Calculated properties

DFT (r2SCAN) run on PdNF [P-1], neutral F vacancy, supercell size: 36 atoms (remark: doubtful: it relaxed to a cell whose proportions differ from the given one's by over 8%) finished: average DOS within approximately ±0.4 eV of the Fermi level = 0.254 states/eV per atom
hybrid DFT (HSE06) run on VMoPt4Si6 [Pm], neutral Si vacancy (site 1 of 6), supercell size: 24 atoms finished: average DOS within approximately ±0.4 eV of the Fermi level = 0.257 states/eV per atom
r2SCAN+D3(BJ) run on V5InBC [Imm2] finished: average DOS within approximately ±0.4 eV of the Fermi level = 0.534 states/eV per atom, mixing enthalpy with respect to Immm V5InC2 and Immm V5InB2 = -7.792 meV atom⁻¹
M06-SX run on rock salt ScS [Fm-3m], substitutional Sn on the Sc site, 1-in-16 replacement finished: average DOS within approximately ±0.4 eV of the Fermi level = 0.347 states/eV per atom
OFR2 run on TaW7 [Pm-3], substitutional Hf on the Ta site, 1-in-8 replacement (remark: doubtful) finished: average DOS within approximately ±0.4 eV of the Fermi level = 0.520 states/eV per atom
DFT (r2SCAN) run on TiTa2VSi8 [C2], neutral antisite Ti on the Si sublattice (next to 2 Si, 4 Ta and 2 V), supercell size: 36 atoms finished: average DOS within approximately ±0.4 eV of the Fermi level = 0.425 states/eV per atom
hybrid DFT (HSE06) run on Hf2Ti2N3 [P-1], neutral Hf-on-Ti antisite, 35-atom cell finished: average DOS within approximately ±0.4 eV of the Fermi level = 0.324 states/eV per atom
DFT-PBEsol run on Bi2O2Te [I4/mmm], substitutional P on the Te site, 1-in-5 replacement finished: average DOS within approximately ±0.4 eV of the Fermi level = 0.190 states/eV per atom
DFT-PBEsol run on Ba2SrCaBi2 [P-4m2] finished: average DOS within approximately ±0.4 eV of the Fermi level = 1.166 states/eV per atom, VRH shear modulus G = 9.76 GPa, VRH Young's modulus = 25.94 GPa, mixing enthalpy with respect to P4/nmm BaCaBi and P4/nmm BaSrBi = 8.590 meV atom⁻¹, Poisson's ratio (Voigt–Reuss–Hill average) = 0.329, longitudinal sound velocity v_l (polycrystalline) = 2.578 km/s
HSEsol run on Sn3Ge2 [Cm], substitutional Sb on the Ge site (next to 3 Ge and 1 Sn), 1-in-12 replacement finished: average DOS within approximately ±0.4 eV of the Fermi level = 0.117 states/eV per atom
hybrid DFT (HSE06) run on AlB2-type TaB2 [P6/mmm] finished: average DOS within approximately ±0.4 eV of the Fermi level = 0.268 states/eV per atom
hybrid DFT (HSE06) run on Si4CGe3 [P-4m2], neutral Si vacancy (next to 4 Ge), supercell size: 64 atoms finished: average DOS within approximately ±0.4 eV of the Fermi level = 0.037 states/eV per atom
optPBE-vdW run on Mg2Si [Pnma], substitutional Ba on the Mg site (12-fold site), 1-in-16 replacement finished: average DOS within approximately ±0.4 eV of the Fermi level = 0.273 states/eV per atom
r2SCAN-L run on SrRhCoO6 [P312], neutral O vacancy, supercell size: 27 atoms finished: average DOS within approximately ±0.4 eV of the Fermi level = 0.520 states/eV per atom, spin polarization near the Fermi level = -31.42 %, net spin magnetization integrated over the cell = 5.977 Bohr magnetons, largest local spin magnetic moment μ_spin = 0.973 Bohr magnetons
rVV10 run on TaCoTe2 [P21/c] finished: average DOS within approximately ±0.4 eV of the Fermi level = 0.773 states/eV per atom
DFT (LDA) run on Y2Ir3Zn [R-3m], Rh substituting for Ir, 1 in 12 finished: average DOS within approximately ±0.4 eV of the Fermi level = 0.715 states/eV per atom
v2-sregTM run on SrYAu2Al2 [Pmn21] finished: average DOS within approximately ±0.4 eV of the Fermi level = 0.567 states/eV per atom
PBEsol+D3(BJ) run on LaZn3Si [Fmm2] finished: average DOS within approximately ±0.4 eV of the Fermi level = 0.295 states/eV per atom
hybrid DFT (HSE06) run on SrMg4Zn [Pmma], neutral Zn-on-Mg antisite (next to 2 Zn), 24-atom cell finished: average DOS within approximately ±0.4 eV of the Fermi level = 0.431 states/eV per atom
BLYP run on Cu7Zn [Fm-3m] finished: average DOS within approximately ±0.4 eV of the Fermi level = 0.281 states/eV per atom
DFT-PBEsol run on LaYCo2 [Amm2], neutral Co-on-Y antisite, 28-atom cell finished: average DOS within approximately ±0.4 eV of the Fermi level = 1.192 states/eV per atom, spin polarization near the Fermi level = -21.51 %, net spin magnetization integrated over the cell = 4.167 Bohr magnetons, largest local spin magnetic moment μ_spin = 1.630 Bohr magnetons
N12 run on hexagonal Nb5Si3, substitutional Re on the Si site, 1-in-12 replacement finished: average DOS within approximately ±0.4 eV of the Fermi level = 0.737 states/eV per atom
HISS run on HfAg3S4 [P-43m], substitutional vanadium on the Hf site, 1-in-4 replacement finished: average DOS within approximately ±0.4 eV of the Fermi level = 0.483 states/eV per atom
vdW-DF3-opt1 run on C15 TaV2 [Fd-3m], substitutional Li on the vanadium site, 1-in-16 replacement finished: average DOS within approximately ±0.4 eV of the Fermi level = 1.108 states/eV per atom